DFT results

GGA-PBE run on CdSn5O6 in Pmm2, Bi substituting for Sn (site 2 of 3), 1 in 10 finished: substitution energy E_sub = 0.82 eV
PW91 run on ordered Ga1.5Al0.5O3 in R3, rhombohedral, Pb at the Al position (Pb_Al), 1-in-4 replacement (remark: doubtful: it includes the strain energy of another functional's geometry) finished: substitution energy E_sub = 7.61 eV